Calculated properties

| Compound | Space group | System | Functional | Remark | Result |
|---|---|---|---|---|---|
| CaAg2Zn3 | P6/mmm | - | DFT-PBEsol | - | V/N 18.0 Å3/atom |
| Pr2Al2Ge | Cmcm | - | DFT (r2SCAN) | 4f moments left out; the magnetic order is undecided | magnetic moment per atom 0.10 μB/atom |
| Mg2Rh3In | Cmmm | (010)-oriented surface | the study of adsorption in the RPA (on RPBE's orbitals and structures) | - | RPA energy of CO bound to a single surface atom minus that at its lowest-energy other site -0.12 eV |
| CoRu | Pmma | dilute solid solution of iridium | DFT (r2SCAN) | - | dilute heat of solution of Ir -0.34 eV; Ir solution enthalpy at saturation -0.10 eV; misfit volume of Ir 4.3 Å³ |
| CaZrGe2O7 | C2 | - | DFT (r2SCAN) | - | E_form -2.68 eV/atom |
| Cr4Sn3Ge(PO4)8 | Cm | - | r²SCAN+U | - | B_0 49 GPa |
| Nb2V2C3 | C2/m | dilute solid solution of hafnium | DFT (r2SCAN) | - | dilute heat of solution of Hf -1.02 eV; Hf solution enthalpy at saturation 0.09 eV; misfit volume of Hf 1.9 Å³ |
| Ca5Zn3 | I4/mcm | (001)-oriented surface | DFT (r2SCAN) | on (001), next to Ca | E_a(CH4(g) dissociative adsorption, r2SCAN) 1.155 eV; r2SCAN final-state (FS) energy of CH4 split into neighbouring adsorbates -0.57 eV; E_TS(CH4 dissociation, r²SCAN) 1.16 eV |
| Ag8Ta3Nb4SbO24 | I4/mmm | (100)-oriented surface | DFT (r2SCAN) | - | surface energy γ 1.12 J/m^2 |
| Zr5Bi | Cmmm | (001) surface | DFT (r2SCAN) | - | surface energy γ 1.42 J/m^2 |
| Ni2Bi3 | R-3c | - | DFT (r2SCAN) | - | rigidity modulus 34 GPa; Young's modulus E 90 GPa |
| LaNi2In2 | C2/m | (310) surface | DFT (r2SCAN) | on (310), O next to In and La, H to La and Ni | r2SCAN final-state (FS) energy of H2O split into neighbouring adsorbates -1.62 eV |
| InO(OH) | Pmn2_1 | - | DFT (r2SCAN) | - | ε_STH − ε_VBM 1.68 eV; E_ST(h⁺) 0.57 eV |
| CuIn2S3I | P1 | - | hybrid DFT (HSE06) | - | E_form -0.57 eV/atom |
| BaIn2Te4 | Cccm | - | the study of doping limits (r²SCAN+rVV10, against HSE06's band edges) | - | n-type dopability limit below the conduction-band minimum (CBM) -0.40 eV; VBM-referenced Fermi energy at the hole-doping limit 0.32 eV; minimum of the electron and hole doping limits -0.40 eV |
| BeHfTe | P4/nmm | - | DFT (r2SCAN) | - | largest atomic magnetic moment 0.31 μB; magnetisation μ_0M 0.00 T; abs((N_↑ − N_↓)/(N_↑ + N_↓)) at E_F 0.00 %; energy gain of the FM state over the most stable alternative spin configuration -5 meV per magnetic atom |
| Ni5O6 | C2/m | (10-1)-oriented surface | DFT (r2SCAN) | - | COOH adsorption energy (r2SCAN) -0.59 eV; HCOO adsorption energy (r2SCAN) -0.88 eV; r2SCAN adsorption energy difference (COOH minus HCOO) 0.294 eV |
| Cu2ZnSiTe2Se2 | Fmm2 | - | r²SCAN+rVV10 | - | V/N 23.5 Å3/atom |
| ordered BeSn0.5Ge0.5P2 | I-4 | - | G0W0 from r²SCAN | - | computed G0W0 band gap 1.80 eV |
| ordered Mg0.8Hg0.2S | I4/m | - | DFT (r2SCAN) | - | B_0 79 GPa |
| Y7InTa24N48 | Cm | - | r²SCANh | - | computed band-gap energy (incl. SOC) 1.46 eV; volumetric mass density 10.59 g cm⁻³; ΔE vs. competing phases 73 meV per atom |
| ZnBeSi2N4 | I-4 | (110)-oriented surface | DD-RSH-CAM, as a correction to r²SCAN+rVV10 | from the mean of two faces 0.9 eV apart | DD-RSH-CAM electron affinity 2.08 eV; E_vac − E_VBM (DD-RSH-CAM, lowest-energy surface) 7.68 eV |
| LiZnInF6 | P321 | - | r²SCAN+rVV10 | - | magnetic moment per atom 0.00 μB/atom |
| ordered In0.5Ga0.5O | Pbca | - | DFT (r2SCAN) | - | computed lowest direct bandgap 1.12 eV |